Compound; Space group; System; Functional; Remark; Result
Pd9InSb2; P-3m1; lattice parameters set to Ni9InSb2 values; MACE-MPA-0 (machine-learned potential); without LO-TO splitting; highest zone-center phonon frequency 336 cm-1
SrFeCoSi2; I-4m2; -; MS-B86bl; -; formation energy -0.32 eV/atom